Compound  Case  Method  Remark  Co 2p3/2 CLS relative to the substrate component [eV]
bare CoSi2(111), ending in a Si-Co-Si trilayer  surface Co atom (bonded to 7 Si, and to Ge of the adsorbate; 0.4 Å below the adsorbate-free surface's top heavy atom) beside reacted GeCl4 (split into Cl3Ge (on Co and Si) and Cl (on Co and Si)), coverage 0.91 per nm²  RPBE ΔSCF on r2SCAN+rVV10 geometries  its lab check passed, but had no case like this; other products may be lower  0.13
pristine Co(0001)  surface Co atom (bonded to H and 9 Co; level with the adsorbate-free surface's top heavy atom; one of 6 alike) beside reacted AsH3 (split into As (on Co) and 3 × H (on Co)), areal coverage of 1.19 per square nanometer  PBEsol ΔSCF on r2SCAN+rVV10 geometries  its lab check passed, but had no case like this; other products may be lower; about the mean of a spin-split line  -0.17